Ti2IrCo2Al (space group Amm2, #38), +1.5% biaxial strain in the (100) plane; PET-OMat-S (machine-learned potential); strain energy: 3.462 meV atom⁻¹; average in-plane normal stress (+ tensile, − compressive): 2.627 GPa
Ga2AlB2N5 (space group Imm2, #44); rVV10; electron effective mass m*: 0.46 m₀
Ge3Si3N8 (space group C2), +1.2% uniaxial strain along [100]; PET-OMat-S (machine-learned potential); V/N: 10.7 A^3/atom
zinc-blende CdS (space group F-43m, #216), +2% uniaxial strain along [001], other dimensions held; DFT-PBEsol; wavenumber of the lowest-lying optical phonon at the Brillouin zone centre (negative if imaginary): 224.8 cm-1